DFT results

Q: What does DFT (PBEsol) give for a Na-on-Sr substitution in strontium silver aluminum antimonide SrAg<sub>2</sub>AlSb (I4mm) (substitution level 1/5)?
A: The near-Fermi-level density of states (DOS, window half-width ≈ 0.4 eV) is 0.295 states/eV per atom.

In experiments on undoped WO3 (phase not stated), the band gap is 2.7 eV (indirect, approximate).
Q: What does PBE0 give for a N-on-O substitution (next to 1 W) in tetragonal WO<sub>3</sub> (P4/ncc) (doped with 4.17% nitrogen) (remark: doubtful: the cells may differ in a second way, such as a distortion that only some of them made, so their differences needn't come from the stated change)?
A: The theoretical widest DOS gap near the Fermi level E<sub>F</sub> is 1.071 eV.